DFT results

Calculations on Ta3Mo3C2N in P3 with r2SCAN yield a ΔE<sub>f</sub> of -0.53 eV/atom.
Calculations on SnAl<sub>7</sub> in P4/mmm, tetragonal with PBE yield a ΔE<sub>f</sub> of 0.10 eV/atom.
With PBE+U, we obtain for Gd<sub>2</sub>Co<sub>3</sub>Ge<sub>5</sub> in Ibam, orthorhombic a ΔE<sub>f</sub> of -0.56 eV/atom.
Calculations on HfV<sub>4</sub>Si<sub>3</sub> in I4/mcm, tetragonal with rev-vdW-DF2 yield a ΔE<sub>f</sub> of -0.40 eV/atom.
With SevenNet-l3i5 (machine-learned potential), we obtain for GaAl<sub>3</sub>P<sub>2</sub>As<sub>2</sub> in Pmm2, orthorhombic a ΔE<sub>f</sub> of -0.53 eV/atom.
With PBE, we obtain for ScCu<sub>2</sub>InO<sub>4</sub> in P-3m1, trigonal a ΔE<sub>f</sub> of -1.72 eV/atom.
Calculations on InGaSb<sub>2</sub> in R-3m, rhombohedral with r2SCAN (remark: doubtful: it includes the strain energy of another functional's geometry) yield a ΔE<sub>f</sub> of 0.02 eV/atom.
Calculations on TlGaS2 in P3m1 with LDA (remark: doubtful: it includes the strain energy of another functional's geometry) yield a ΔE<sub>f</sub> of -0.43 eV/atom.
Calculations on NaPb in R-3m with RPBE yield a ΔE<sub>f</sub> of -0.07 eV/atom. In the lab, NaPb (I41/acd) shows a formation enthalpy of -45.9 kJ/mol (298 K).
Calculations on NaBiSn<sub>2</sub>O<sub>6</sub> in P4mm, tetragonal with SevenNet-0 (machine-learned potential) yield a ΔE<sub>f</sub> of -1.50 eV/atom.
With PBE, we obtain for Co<sub>10</sub>In<sub>3</sub>Ga<sub>2</sub>Si in Pm, monoclinic a ΔE<sub>f</sub> of 0.03 eV/atom.
Calculations on RuCo<sub>2</sub>NiSi<sub>8</sub> in P2/m, monoclinic with PBEsol yield a ΔE<sub>f</sub> of -0.50 eV/atom.
With MACE-MPA-0 (machine-learned potential), we obtain for orthorhombic ordered Ba<sub>0.5</sub>Sr<sub>0.5</sub>HfO<sub>3</sub> in Amm2 a ΔE<sub>f</sub> of -3.38 eV/atom.
Calculations on Mo3P in I-42m with PBE (remark: doubtful: it includes the strain energy of another functional's geometry) yield a ΔE<sub>f</sub> of -0.36 eV/atom.
With LDA, we obtain for ZnCu<sub>3</sub>O<sub>4</sub> in P4mm, tetragonal a ΔE<sub>f</sub> of -0.73 eV/atom.
With MACE-MPA-0+D3(BJ) (machine-learned potential), we obtain for MgZn<sub>5</sub>O<sub>6</sub> in Cm, monoclinic a ΔE<sub>f</sub> of -1.79 eV/atom.
With MACE-MPA-0 (machine-learned potential), we obtain for PbSnPBi in R3m, rhombohedral a ΔE<sub>f</sub> of 0.22 eV/atom.
Calculations on Co<sub>4</sub>SnGe in P-6m2, hexagonal with LDA (remark: doubtful: it includes the strain energy of another functional's geometry) yield a ΔE<sub>f</sub> of -0.02 eV/atom.
Calculations on MgCNi3 in Pm-3m with PBE yield a ΔE<sub>f</sub> of -0.16 eV/atom.
With PBEsol, we obtain for ZrSiO4 in P-421m a ΔE<sub>f</sub> of -3.00 eV/atom. In the lab, ZrSiO4 (phase not stated) shows a formation enthalpy of -484 kcal/mol (298 K).
Calculations on CdZn<sub>4</sub>Te<sub>5</sub> in I-4m2, tetragonal with MACE-MPA-0 (machine-learned potential) yield a ΔE<sub>f</sub> of -0.49 eV/atom.
With PBEsol, we obtain for Rb2TaNbO6 in Pmm2 a ΔE<sub>f</sub> of -2.62 eV/atom.
With PET-MAD-S 1.6 (machine-learned potential), we obtain for AgAu2Sb2 in I4/mmm a ΔE<sub>f</sub> of 0.24 eV/atom.
Calculations on Ga<sub>5</sub>P<sub>3</sub>As<sub>2</sub> in Imm2, orthorhombic with PBEsol yield a ΔE<sub>f</sub> of -0.37 eV/atom.
With PBE, we obtain for Ge<sub>2</sub>Sc<sub>2</sub>Te<sub>5</sub> in Cm, monoclinic a ΔE<sub>f</sub> of -0.68 eV/atom.
Calculations on MnNiB3O7 in Cmme, no. 67 with PBE+U yield a ΔE<sub>f</sub> of -2.29 eV/atom.
With LDA, we obtain for K<sub>2</sub>Ge<sub>2</sub>Cl<sub>3</sub>Br<sub>3</sub> in P-4m2, tetragonal (remark: doubtful: it includes the strain energy of another functional's geometry) a ΔE<sub>f</sub> of -1.36 eV/atom.
With PBE+D4, we obtain for Zn<sub>3</sub>HgTe<sub>4</sub> in Amm2, orthorhombic (atomic ordering with Imm2 symmetry) (remark: doubtful: it includes the strain energy of another functional's geometry) a ΔE<sub>f</sub> of -0.31 eV/atom.
With LDA, we obtain for Mg5S4Se in I-4m2 a ΔE<sub>f</sub> of -1.48 eV/atom.
With RPBE, we obtain for ZrSiC2 in P3m1 (remark: doubtful: it includes the strain energy of another functional's geometry) a ΔE<sub>f</sub> of -0.03 eV/atom.
With rVV10, we obtain for InGaSe<sub>2</sub> in R3m, rhombohedral (remark: doubtful: it includes the strain energy of another functional's geometry) a ΔE<sub>f</sub> of -0.50 eV/atom.
With MACE-MPA-0 (machine-learned potential), we obtain for TiW3 in Ama2 a ΔE<sub>f</sub> of 0.06 eV/atom.